Computed values

PBE run on CrGaO3 (R32), neutral F interstitial, 40-atom cell, from the pure elements (remark: doubtful: it includes the strain energy of another functional's geometry) finished: formation energy E_f = 0.57 eV
PBEsol run on Al1 N2 Sc1 (No. 160), neutral aluminum self-interstitial, 28-atom cell, from the pure elements (remark: doubtful: it includes the strain energy of another functional's geometry) finished: formation energy E_f = 3.09 eV
r2SCAN run on As1 La1 Te1 (No. 62), neutral arsenic-on-tellurium antisite, 24-atom cell, from the pure elements (remark: doubtful: it includes the strain energy of another functional's geometry) finished: formation energy E_f = 1.32 eV
PBEsol run on Ge3 N8 Si2 Sn1 (No. 6), neutral germanium-site vacancy (site 2 of 3), 28-atom cell, from the pure elements finished: formation energy E_f = 9.09 eV
PBEsol run on Al2 As1 In2 Sb3 (No. 6), neutral aluminum-on-indium antisite (site 4 of 4), 32-atom cell, from the pure elements (remark: doubtful: it includes the strain energy of another functional's geometry) finished: formation energy E_f = -0.23 eV
r2SCAN run on Ga1 O3 Y1 (No. 155), neutral gallium-site vacancy, 40-atom cell, from the pure elements finished: formation energy E_f = 8.38 eV
PW91 run on Ag1 Cu1 In2 Se4 (No. 82), neutral copper-on-silver antisite, 32-atom cell, from the pure elements (remark: doubtful: it includes the strain energy of another functional's geometry) finished: formation energy E_f = 0.00 eV
PET-OMAD-S (machine-learned potential) run on RuCu2Al6 (P-3m1), neutral Ru vacancy, 36-atom cell, from the pure elements finished: formation energy E_f = 1.24 eV
SCAN run on WRe3B8 (Cm), neutral Re vacancy (site 2 of 2), 24-atom cell, from the pure elements (remark: doubtful: it includes the strain energy of another functional's geometry) finished: formation energy E_f = 5.61 eV
MACE-MPA-0 (machine-learned potential) run on NaAg3Cl2Br2 (P4mm), neutral Cl vacancy (next to 2 Ag and 4 Na), 32-atom cell, from the pure elements finished: formation energy E_f = 2.58 eV
revPBE run on Nb1 O5 Ta1 (No. 12), neutral niobium-on-tantalum antisite, 28-atom cell, from the pure elements (remark: doubtful: it includes the strain energy of another functional's geometry) finished: formation energy E_f = 0.48 eV
MACE-MPA-0 (machine-learned potential) run on Mg1 O8 Zn7 (No. 6), neutral oxygen-site vacancy (site 3 of 8), 32-atom cell, from the pure elements finished: formation energy E_f = 4.37 eV
SevenNet-0+D3(BJ) (machine-learned potential) run on Al1 Ga1 P2 (No. 115), neutral gallium-site vacancy, 32-atom cell, from the pure elements finished: formation energy E_f = 2.88 eV
LDA run on In2AlGaP3As (Amm2), neutral P vacancy (next to 1 Al, 1 Ga and 2 In), 32-atom cell, from the pure elements (remark: doubtful: it includes the strain energy of another functional's geometry) finished: formation energy E_f = 3.03 eV
r2SCAN+D3(BJ) run on Ga1 In1 P2 (No. 166), neutral phosphorus-site vacancy, 28-atom cell, from the pure elements finished: formation energy E_f = -0.29 eV
MACE-MPA-0 (machine-learned potential) run on Cd1 Hg1 Te2 (No. 156), neutral tellurium-on-cadmium antisite, 36-atom cell, from the pure elements finished: formation energy E_f = 1.99 eV